Simulation summary

the [Al(H3SiO4)2(H2O)4]⁺ cation in water (octahedral, singlet, ligand bound by 2 O, protonated at O ×6; ligand, in any protonation state: silicate) was studied in ωB97M-V/SMD//B3LYP-D4 with no outer waters, where its Wiberg bond order between aluminum and the coordinating oxygen of the ligand equals 0.51, its Al–Ow Wiberg bond index (min) equals 0.33 and its maximum Al–OH₂ Wiberg bond index equals 0.34.

Within ωB97M-V/SMD//B3LYP-D4 with no outer waters, aqueous [Al(H2PO2)(H2O)5]²⁺ (octahedral, singlet, ligand bound by 1 O; ligand, in any protonation state: hypophosphite) is found to have a Wiberg bond order between aluminum and the coordinating oxygen of the ligand of 0.49, an Al–Ow Wiberg bond index (min) of 0.35 and a maximum Al–OH₂ Wiberg bond index of 0.39.